DFT results

Task: estimate the detailed balance with unit sticking on rev-vdW-DF2 result for MoH2Cp2 adsorbed on Mo(110) (remark: this method missed its lab check on binding energies; some starts fell apart, so it may be short-lived).
Answer: log10 of the rate constant for desorption in s⁻¹ at 200 °C -14.1, log10 of the rate constant for desorption in s⁻¹ at 300 °C -8.5 and log10 of the rate constant for desorption in s⁻¹ at 400 °C -4.6

Task: estimate the ωB97M-V/SMD//B3LYP-D4 result for the second transition state for Si-N bond cleavage in the silicon nitride cluster model Si(NH2)F2-N(SiH3)2 by HF in water (3 further explicit waters, etchant at 1 mol/L, associative path; at this point: Si-O forms).
Answer: Si-N Wiberg bond order (bond to the leaving group) 0.72, central Si atomic charge (IAO) 1.94 e, q_IAO(leaving N) -1.34 e and WBI of the forming Si–O bond 0.07

Q: What does RPBE//r²SCAN+rVV10 give for an inhibitor layer of 1,2-ethanedithiol (bound by ethanedithiol → C2H5S2* + ½ H2) on bare TiN(100) surface (1.78 nm² surface unit cell) (remark: r2SCAN+rVV10 missed its lab check on layers' densities and losses; its electronic state is in doubt)?
A: The differential adsorption reaction energy per molecule, 3.4 → 3.9 molecules/nm² (negative = exothermic) is 0.99 eV.

Q: What does r²SCAN + Boltzmann transport give for fcc Rh(100) with one adsorbed C atom per cell (116 Å² surface cell) (remark: this method missed its lab check)?
A: The diffuse scattering fraction 1 - p (0 for specular scattering) is 0.541, the resistivity increase due to surface scattering times film thickness, per surface, for thick films is 3.60 μΩ cm nm, the diffuse scattering cross section per defect is 15.2 Å² and the resistivity-thickness product increment from surface defects, per unit areal density (1 nm⁻²), referenced to the clean surface is 1.01 μΩ cm nm.

Task: estimate the ωB97M-V//ωB97X-D3(BJ) result for gaseous ZrCpH⁻ (quartet, anion of: (cyclopentadienyl)hydridozirconium) (remark: the doublet is spin-contaminated, so the true gap may differ much; a ground state's spin is unsure).
Answer: relative electronic energy of the doublet state (quartet = 0) -0.03 eV

Task: estimate the r²SCAN+rVV10 result for initially bare amorphous InGaZnO4, after replacing 3.4 O per nm² by S (1.16 nm² cell) (remark: one patch of a glass that a learned potential made).
Answer: mean Bader charge (added S bonded to 1 Ga and 1 In) -0.85 e, mean S-In bond length (added S bonded to 1 Ga and 1 In) 2.381 Å and mean S-Ga bond length (added S bonded to 1 Ga and 1 In) 2.180 Å

Task: estimate the HSE result for an O vacancy near the interface of amorphous Hf0.5Zr0.5O2 on amorphous SiO2 (2.7 Å into the amorphous Hf0.5Zr0.5O2 from interface 1, at a site bonded to 2 Hf + 1 Zr) (remark: one site in one model; a metastable level; the glass itself may hold the carrier; includes a wider rearrangement of the stack; not converged with the cell's size; this method missed its lab check).
Answer: +1/0 CTL referenced to the VBM of amorphous Hf0.5Zr0.5O2 4.32 eV, trap depth below the conduction band of amorphous Hf0.5Zr0.5O2, +1/0 transition 0.99 eV, +1/0 CTL referenced to the VBM of amorphous SiO2 5.06 eV and trap depth below the conduction band of amorphous SiO2, +1/0 transition 2.42 eV

Task: estimate the r²SCAN result for an O atom (bonded to 2 Ga and 1 Zn; 2.61 Å from the defect) at an O vacancy holding one H (charge -1; as H on metal; the missing O was bonded to 2 In and 1 Ga; nearest metals Ga at 1.7 Å, In at 2.1 Å, Zn at 2.7 Å, In at 3.4 Å and Zn at 3.5 Å) in a-In–Ga–Zn–O with cation ratio In:Ga:Zn = 4:2:3 (remark: such values missed their lab check; a learned potential made the glass; it may ionize in a larger cell; metals trap two of the electrons, and in HSE06 such forms are almost never as stable as charge +1; includes a lasting rearrangement of the glass).
Answer: nuclear quadrupole coupling constant C_Q of ¹⁷O 3.87 MHz and η_Q 0.66

Q: What does BEEF-vdW on rev-vdW-DF2 geometries give for an ordered monolayer of the carboxylic acid C13H26O2 (R-COOH → RCOO* + H*, R = dodecyl, H* on a surface anion) on clean monoclinic WO3(001) (remark: not checked against measurements; a small difference, which magnifies errors; at one density or more, protons moved, so the layer isn't quite the equation's product)?
A: The differential reaction energy per molecule from 1.84 to 3.69 molecules/nm² (negative = favorable) is -1.7 eV.

Q: What does HSE06 + transition-state theory with r²SCAN prefactors give for interstitial H in amorphous In-Ga-Zn oxide (In:Ga:Zn = 1:3:6) (154-atom sample no. 8) (remark: a learned potential made the glass; the activation energy is too high, to judge by measurements)?
A: The activation energy for defect diffusion (charge +1, 100–400 °C) is 1.22 eV and the base-10 logarithm of the diffusivity prefactor D_0 in cm²/s in the +1 charge state, 100–400 °C is -1.0.

Task: estimate the HISS result for interstitial F in amorphous In-Ga-Zn oxide (In:Ga:Zn = 5:1:6) (at a site where it rests at charge -1 as a fluoride ion, with F bonded to Ga at 2.02 Å, In at 2.32 Å, Zn at 2.46 Å, Fermi level at the conduction band minimum, against ½F2) (remark: a learned potential made the glass; not checked against measurements; one site in one model; includes a lasting rearrangement of the glass).
Answer: formation energy at charge -1 -3.72 eV

Q: What does r²SCAN give for an O atom (bonded to 3 In; 2.00 Å from the defect) at interstitial H (charge +1; as a hydroxyl; nearest metals In at 2.6 Å, Zn at 2.6 Å, In at 2.6 Å, In at 2.6 Å and In at 2.7 Å) in a-In–Ga–Zn–O with cation ratio In:Ga:Zn = 5:1:3 (remark: not checked against measurements; a learned potential made the glass; without the cell's charged background, about 0.2 eV higher per unit of positive charge; with the core hole its sign may differ)?
A: The ΔE_B(O 1s, initial state) with respect to the pristine-film O average is -0.28 eV and the initial-state ΔBE(O 1s) vs. the same atom without the defect is 0.12 eV.